When tetradymite-type Sb₂SeTe₂ in R3̄m ((0001) biaxial strain, ε∥ = +1.5%, ε⊥ = 0) is calculated with PBE+D3(BJ), the lowest optical phonon at the zone centre (negative if imaginary) is 47.14 cm⁻¹.
We ran DFT-PBEsol on Sc₄AlGaN₆ in C2/m (+2.4% biaxial strain parallel to (001)) and found that its lowest optical phonon at the zone centre (negative if imaginary) is 12.58 cm⁻¹, its mean electronic relative permittivity is 9.575 and its long-wavelength refractive index (mean over directions) is 3.094.
When CoCuSn₂ in Pnnm is calculated with SevenNet-0 (machine-learned potential), the lowest optical phonon at the zone centre (negative if imaginary) is 47.43 cm⁻¹.
When WMoO₆ in P4mm is calculated with DFT (LDA), the lowest optical phonon at the zone centre (negative if imaginary) is -804.4 cm⁻¹.
We ran rigid-ion Morse (force field) on Sr2ZrSnO6 in Pmm2 (remark: doubtful) and found that its lowest optical phonon at the zone centre (negative if imaginary) is 81.03 cm⁻¹.
When In₂PAs in P3m1 (+3% biaxial strain parallel to (0001)) is calculated with PET-OMat-S+D3(BJ) (machine-learned potential), the lowest optical phonon at the zone centre (negative if imaginary) is 29.86 cm⁻¹.
We ran GFN1-xTB (tight binding) on HfSi₅C₆ in P3m1 and found that its lowest optical phonon at the zone centre (negative if imaginary) is 46.31 cm⁻¹.
When ThZn2 in P6/mmm (+1.2% shear strain between [1-100] and [11-20]) is calculated with DFT-r2SCAN, the lowest optical phonon at the zone centre (negative if imaginary) is 111.4 cm⁻¹.
When CdMgSSe in P3m1 is calculated with DFT-PBE, the lowest optical phonon at the zone centre (negative if imaginary) is 58.16 cm⁻¹.
When α-Zr in P6₃/mmc (+3% biaxial strain parallel to (101̄0)) is calculated with EAM (force field), the lowest optical phonon at the zone centre (negative if imaginary) is 82.88 cm⁻¹.
When Sc₂AlGa₃N₆ in P2/m is calculated with DFT-PBEsol, the lowest optical phonon at the zone centre (negative if imaginary) is 115.2 cm⁻¹, the mean electronic relative permittivity is 8.874 and the long-wavelength refractive index (mean over directions) is 2.979.
When Ba₂HfZrN₄ in P4mm is calculated with MACE-MPA-0 (machine-learned potential), the lowest optical phonon at the zone centre (negative if imaginary) is 76.88 cm⁻¹.
We ran PET-OMat-S (machine-learned potential) on Rb₂CdHfTe₄ in P6̄m2 and found that its lowest optical phonon at the zone centre (negative if imaginary) is 20.42 cm⁻¹.
When InGa3As4 in P-43m is calculated with r2SCAN+D4, the lowest optical phonon at the zone centre (negative if imaginary) is 65.56 cm⁻¹.
When CdSn₃O₄ in P4mm is calculated with rVV10, the lowest optical phonon at the zone centre (negative if imaginary) is 20.01 cm⁻¹.
We ran MEAM (force field) on hcp Li (shear strain of +1.8% between the [112̄0] and [11̄00] directions) and found that its lowest optical phonon at the zone centre (negative if imaginary) is 123.1 cm⁻¹.
When Ge3Si5 in Amm2 (-1% biaxial strain in the (100) plane) is calculated with Tersoff (force field), the lowest optical phonon at the zone centre (negative if imaginary) is 123.0 cm⁻¹.
When tetragonal TiH₂ (+0.8% biaxial strain parallel to (001)) is calculated with vdW-DF2, the lowest optical phonon at the zone centre (negative if imaginary) is 969.0 cm⁻¹.
When 2H-SiC in P63mc (-1% uniaxial strain along [0001]) is calculated with DFT-r2SCAN, the lowest optical phonon at the zone centre (negative if imaginary) is 271.1 cm⁻¹.
We ran PET-MAD-S 1.6+D3(BJ) (machine-learned potential) on Te in P3121 and found that its lowest optical phonon at the zone centre (negative if imaginary) is 86.29 cm⁻¹.
We ran SevenNet-0 (machine-learned potential) on YScN₂ in C2/m (uniaxial strain ∥ [100]: +0.8%) and found that its lowest optical phonon at the zone centre (negative if imaginary) is 141.4 cm⁻¹.
When CaF2-type CoSi₂ (+1.6% biaxial strain parallel to (001)) is calculated with DFT-PBEsol, the lowest optical phonon at the zone centre (negative if imaginary) is 319.6 cm⁻¹.
We ran PET-MAD-S 1.6 (machine-learned potential) on Y₂ScInN₄ in Pmmm and found that its lowest optical phonon at the zone centre (negative if imaginary) is 83.46 cm⁻¹.
When a sheet of CdPSe3 (+4% biaxial strain in its plane) is calculated with DFT-r2SCAN, the lowest optical phonon at the zone centre (negative if imaginary) is 27.33 cm⁻¹.
We ran DFT-PBEsol on Pb2SnTiO6 in P4mm and found that its lowest optical phonon at the zone centre (negative if imaginary) is 27.47 cm⁻¹, its mean electronic relative permittivity is 6.415, its long-wavelength refractive index (mean over directions) is 2.533 and its birefringence (extraordinary less ordinary index) is -0.085.
We ran SevenNet-0 (machine-learned potential) on HfZr₃S₈ in I4̄2m and found that its lowest optical phonon at the zone centre (negative if imaginary) is 43.07 cm⁻¹.
We ran PET-MAD-S 1.6 (machine-learned potential) on Pb₅SSe₂Te₂ in Imm2 and found that its lowest optical phonon at the zone centre (negative if imaginary) is -77.49 cm⁻¹.
When Cu3Au-type Ag₃Au is calculated with optB88-vdW, the lowest optical phonon at the zone centre (negative if imaginary) is 95.42 cm⁻¹.
When Na₂MgF₄ in I4/mmm is calculated with DFT-PBEsol, the lowest optical phonon at the zone centre (negative if imaginary) is -48.98 cm⁻¹, the mean electronic relative permittivity is 1.885, the long-wavelength refractive index (mean over directions) is 1.373 and the birefringence (extraordinary less ordinary index) is -0.015.
When InGaSb₂ in P3m1 is calculated with MACE-MPA-0+D3(BJ) (machine-learned potential), the lowest optical phonon at the zone centre (negative if imaginary) is 38.66 cm⁻¹.
We ran DFT-r2SCAN on In₅GaAs₆ in P4̄m2 and found that its lowest optical phonon at the zone centre (negative if imaginary) is 40.52 cm⁻¹.
When Zn3SeTe2 in P63mc is calculated with DFT-PBE, the lowest optical phonon at the zone centre (negative if imaginary) is 30.85 cm⁻¹.